First-principles data

Task: estimate the r2SCAN50 result for RuCd2C6N6 [P-31m, No. 162].
Answer: calculated largest Eg near the Fermi energy 7.278 eV and calculated HOMO-LUMO energy gap ΔEHL 7.278 eV